Simulation summary

Calculations on Ti solute occupying a host-atom site in the Σ5 (210)/[001] symmetric tilt GB of fcc Cu (1 Ti atom per 0.14 nm² of GB, loaded normal to the GB at 0 K, lateral dimensions fixed, 30-site bicrystal, minimum width 3.6 Å, GB spacing 12 Å, strain relative to the clean bicrystal length, tension positive) with RPBE yield a stress along the loading direction at 0% strain of 0.7 GPa, a stress along the loading direction at 3% strain of 4.5 GPa, a stress along the loading direction at 6% strain of 7.6 GPa, a stress along the loading direction at 9% strain of 10.0 GPa, a stress along the loading direction at 12% strain of 11.8 GPa and a stress along the loading direction at 15% strain of 12.9 GPa.